First-principles data

Within HSE06 hybrid DFT, a palladium-for-hafnium substitution (Pd<sub>Hf</sub>) in HZO (HfZrO<sub>4</sub>) (space group P2<sub>1</sub>) (alloy with an ordered atomic arrangement) is found to have a nearest-neighbor Pd-O distance (charge state -1) of 2.02 Å, an off-centre displacement of the Pd atom at charge -1 of 0.29 Å, a nearest-neighbor Pd-O distance (charge state -2) of 2.01 Å, an off-centre displacement of the Pd atom at charge -2 of 0.30 Å, a nearest-neighbor Pd-O distance (charge state -3) of 2.12 Å and an off-centre displacement of the Pd atom at charge -3 of 0.42 Å.